Calculated properties

Calculations on PtTa5 (C2/m, no. 12) with EAM (force field) yield a bulk modulus of 190 GPa.
Calculations on Sn7BaP10 (P1, no. 1) with PET-MAD-S 1.6+D3(BJ) (machine-learned potential) yield a bulk modulus of 37 GPa.
Calculations on ZnHg2SeTe2 (P3m1, no. 156) with vdW-DF yield a bulk modulus of 37 GPa.
Calculations on In2HfC (P63/mmc) with BEEF-vdW yield a bulk modulus of 92 GPa.
With MACE-MPA-0 (machine-learned potential), we obtain for Nb12Li7S24 (P-1, no. 2) a bulk modulus of 57 GPa.
With r2SCAN+D3(BJ), we obtain for Pt3SSe5 (P31m, no. 157) a bulk modulus of 46 GPa.
Calculations on NiMn4Ta5 (P4/mmm, no. 123) with r²SCAN yield a bulk modulus of 247 GPa.
With GGA-PBEsol, we obtain for Hg5ZnSTe5 (P3m1) a bulk modulus of 44 GPa.
Calculations on Al2InAs3 (Imm2, no. 44) with DFT-LDA yield a bulk modulus of 69 GPa.
With GGA-PBEsol, we obtain for SnAu4Ag (F-43m, no. 216) a bulk modulus of 123 GPa.
With MACE-MPA-0 (machine-learned potential), we obtain for Y4PbCaO8 (F-43m, no. 216) a bulk modulus of 105 GPa.
With r²SCAN, we obtain for AgNi3Al4 (P4/mmm) a bulk modulus of 158 GPa.
With MACE-MPA-0+D3(BJ) (machine-learned potential), we obtain for Al6As5Sb (P3m1, no. 156) a bulk modulus of 84 GPa.
With rVV10, we obtain for Re2Nb2S7Te (Pm, no. 6) a bulk modulus of 53 GPa.
With GFN1-xTB (tight binding), we obtain for Al2InP2As (P3m1, no. 156) a bulk modulus of 65 GPa.
Calculations on Ni3PdMn3Fe7 (P4mm, no. 99) with PET-OMat-S (machine-learned potential) yield a bulk modulus of 152 GPa.
With Stillinger-Weber (force field), we obtain for Cd3Hg2Te5 (R3m, no. 160) a bulk modulus of 42 GPa.
Calculations on TiSn2Ge3Se12 (P1, no. 1) with MACE-MPA-0 (machine-learned potential) yield a bulk modulus of 13 GPa.
Calculations on Pd6Se (R-3m, no. 166) with PET-OMat-S (machine-learned potential) yield a bulk modulus of 149 GPa.
With GGA-PBEsol, we obtain for Be3Cd2Te5 (I-4m2, no. 119) a bulk modulus of 52 GPa.
Calculations on Ni4Cu3 (I4/mmm) with EAM (force field) yield a bulk modulus of 166 GPa.
Calculations on titanium monoboride (Pnma, no. 62) with PET-MAD-S 1.6 (machine-learned potential) yield a bulk modulus of 167 GPa.
Calculations on Ni2PdPtFe4 (Cmmm, no. 65) with EAM (force field) yield a bulk modulus of 144 GPa.
With MACE-MPA-0 (machine-learned potential), we obtain for InCr2C (R3m, no. 160) a bulk modulus of 135 GPa.
With EAM (force field), we obtain for Co2PdFe2 (C2/m) a bulk modulus of 191 GPa.
With r²SCAN, we obtain for Al2NiIr2MnZr2 (P-4m2, no. 115) a bulk modulus of 197 GPa.
With GGA-PBEsol, we obtain for ZnIrCa2C (P4/mmm, no. 123) a bulk modulus of 82 GPa.
With PET-MAD-S 1.6 (machine-learned potential), we obtain for BiInS2 (P2/c, no. 13) a bulk modulus of 60 GPa.
With MACE-MPA-0 (machine-learned potential), we obtain for Zn4STe3 (R3m) a bulk modulus of 46 GPa.
Calculations on YRu4Si6 (I-42m) with PET-OMat-S (machine-learned potential) yield a bulk modulus of 159 GPa.
Calculations on NdAuAl (P-62m) with PET-OMat-S (machine-learned potential) yield a bulk modulus of 81 GPa.
Calculations on rock-salt lithium hydride with AM05 yield a bulk modulus of 37 GPa. Experimentally, it has a bulk modulus of 31.4 GPa (polycrystal, 298 K, 7Li isotope, adiabatic, ultrasound).